r2SCAN with HSE06's shift gives amorphous AlSiOx (Al:Si = 50:50) (remark: a learned potential made the glass) a calculated E_g (Tauc) of 6.29 eV and an index of refraction at 633 nm of 1.552. r2SCAN with HSE06's shift predicts that amorphous hafnium aluminum tantalum oxide (Al/(Hf+Al+Ta) = 0.09, Ta/(Hf+Al+Ta) = 0.07) (remark: a learned potential made the glass) has a calculated E_g (Tauc) of 5.11 eV and an index of refraction at 633 nm of 2.078. r2SCAN with HSE06's shift gives amorphous Sn46Zn28Si26 oxide (remark: a learned potential made the glass) a calculated E_g (Tauc) of 2.79 eV and an index of refraction at 633 nm of 1.896. r2SCAN with HSE06's shift predicts that amorphous TaTiAlOx (Ta:Ti:Al = 35:35:30) (remark: a learned potential made the glass) has a calculated E_g (Tauc) of 4.33 eV and an index of refraction at 633 nm of 2.068. r2SCAN with HSE06's shift gives amorphous Ga–Ge–Se (14 at.% Ga, 38 at.% Ge and 48 at.% Se) (remark: a learned potential made the glass; this method failed a lab check: Tauc gap, between like materials) a calculated E_g (Tauc) of 0.898 eV. r2SCAN with HSE06's shift predicts that amorphous ZrTaNbOx (Zr:Ta:Nb = 58:25:17) (remark: a learned potential made the glass) has a calculated E_g (Tauc) of 4.49 eV and an index of refraction at 633 nm of 2.195. r2SCAN with HSE06's shift gives amorphous Ge–Sb–Se (26 at.% Ge, 35 at.% Sb and 39 at.% Se) (remark: a learned potential made the glass; this method failed a lab check: Tauc gap, between like materials) a calculated E_g (Tauc) of 0.711 eV. r2SCAN with HSE06's shift predicts that amorphous SiKPMgOx (Si:K:P:Mg = 62:22:11:5) (remark: a learned potential made the glass) has a calculated E_g (Tauc) of 6.65 eV and an index of refraction at 633 nm of 1.468. r2SCAN with HSE06's shift predicts that amorphous Si-B-Ba-O-N (cation ratio Si:B:Ba = 57:28:15, N/(N+O) = 0.36) (remark: a learned potential made the glass) has a calculated E_g (Tauc) of 5.05 eV and an index of refraction at 633 nm of 1.676. r2SCAN with HSE06's shift predicts that amorphous Sb45As21Te26Se8 (remark: a learned potential made the glass; this method failed a lab check: Tauc gap, between like materials) has a calculated E_g (Tauc) of 0.394 eV. r2SCAN with HSE06's shift predicts that amorphous silicon magnesium oxide (Mg/(Si+Mg) = 0.14) (remark: a learned potential made the glass) has a calculated E_g (Tauc) of 6.98 eV and an index of refraction at 633 nm of 1.488. r2SCAN with HSE06's shift predicts that amorphous B44Ge24Ca21Si11 oxide (remark: a learned potential made the glass) has a calculated E_g (Tauc) of 5.41 eV and an index of refraction at 633 nm of 1.617. r2SCAN with HSE06's shift gives amorphous GeZrBiOx (Ge:Zr:Bi = 59:22:19) (remark: a learned potential made the glass) a calculated E_g (Tauc) of 4.58 eV and an index of refraction at 633 nm of 1.903. r2SCAN with HSE06's shift gives amorphous Si30Se40S30 (remark: a learned potential made the glass; this method failed a lab check: Tauc gap, between like materials) a calculated E_g (Tauc) of 2.63 eV. r2SCAN with HSE06's shift predicts that amorphous TaAlYOx (Ta:Al:Y = 58:26:16) (remark: a learned potential made the glass) has a calculated E_g (Tauc) of 4.85 eV and an index of refraction at 633 nm of 1.997. r2SCAN with HSE06's shift predicts that amorphous SiBAlOx (Si:B:Al = 50:34:16) (remark: a learned potential made the glass) has a calculated E_g (Tauc) of 7.42 eV and an index of refraction at 633 nm of 1.477. r2SCAN with HSE06's shift predicts that amorphous HfTiZrScOx (Hf:Ti:Zr:Sc = 49:23:16:12) (remark: a learned potential made the glass) has a calculated E_g (Tauc) of 4.44 eV and an index of refraction at 633 nm of 2.168. r2SCAN with HSE06's shift gives amorphous Sb22Ge16Te62 (remark: a learned potential made the glass; this method failed a lab check: Tauc gap, between like materials) a calculated E_g (Tauc) of 0.517 eV. r2SCAN with HSE06's shift predicts that amorphous As35Ge30Se35 (remark: a learned potential made the glass; this method failed a lab check: Tauc gap, between like materials) has a calculated E_g (Tauc) of 0.832 eV. r2SCAN with HSE06's shift gives amorphous ScZrHfOx (Sc:Zr:Hf = 49:30:21) (remark: a learned potential made the glass) a calculated E_g (Tauc) of 5.22 eV and an index of refraction at 633 nm of 2.130. r2SCAN with HSE06's shift predicts that amorphous SiSrYOx (Si:Sr:Y = 58:29:13) (remark: a learned potential made the glass) has a calculated E_g (Tauc) of 6.29 eV and an index of refraction at 633 nm of 1.635. r2SCAN with HSE06's shift predicts that amorphous Si-Mg-O-N (cation ratio Si:Mg = 81:19, N/(N+O) = 0.19) (remark: a learned potential made the glass) has a calculated E_g (Tauc) of 5.59 eV and an index of refraction at 633 nm of 1.613. r2SCAN with HSE06's shift gives amorphous Ti46Nb30Ge24 oxide (remark: a learned potential made the glass) a calculated E_g (Tauc) of 4.18 eV and an index of refraction at 633 nm of 2.137. r2SCAN with HSE06's shift predicts that amorphous SiBOx (Si:B = 65:35) (remark: a learned potential made the glass) has a calculated E_g (Tauc) of 8.22 eV and an index of refraction at 633 nm of 1.453. r2SCAN with HSE06's shift predicts that amorphous Ge–Te–Se (19 at.% Ge, 23 at.% Te and 58 at.% Se) (remark: a learned potential made the glass; this method failed a lab check: Tauc gap, between like materials) has a calculated E_g (Tauc) of 1.18 eV. r2SCAN with HSE06's shift gives amorphous Si-Al-Ba-O-N (cation ratio Si:Al:Ba = 83:10:7, N/(N+O) = 0.65) (remark: a learned potential made the glass) a calculated E_g (Tauc) of 4.77 eV and an index of refraction at 633 nm of 1.879. r2SCAN with HSE06's shift predicts that amorphous AlHfTiOx (Al:Hf:Ti = 55:26:19) (remark: a learned potential made the glass) has a calculated E_g (Tauc) of 4.33 eV and an index of refraction at 633 nm of 1.960. r2SCAN with HSE06's shift gives amorphous AlTiScOx (Al:Ti:Sc = 56:29:15) (remark: a learned potential made the glass) a calculated E_g (Tauc) of 4.33 eV and an index of refraction at 633 nm of 1.965. r2SCAN with HSE06's shift gives amorphous Ge–As–Te (5 at.% Ge, 29 at.% As and 66 at.% Te) (remark: a learned potential made the glass; this method failed a lab check: Tauc gap, between like materials) a calculated E_g (Tauc) of 0.666 eV. r2SCAN with HSE06's shift predicts that amorphous Al53Si40B7 oxide (remark: a learned potential made the glass) has a calculated E_g (Tauc) of 6.27 eV and an index of refraction at 633 nm of 1.560. r2SCAN with HSE06's shift predicts that amorphous Ge–As–Te (11 at.% Ge, 16 at.% As and 73 at.% Te) (remark: a learned potential made the glass; this method failed a lab check: Tauc gap, between like materials) has a calculated E_g (Tauc) of 0.553 eV. r2SCAN with HSE06's shift gives amorphous Ga30Ge10Se60 (remark: a learned potential made the glass; this method failed a lab check: Tauc gap, between like materials) a calculated E_g (Tauc) of 1.84 eV.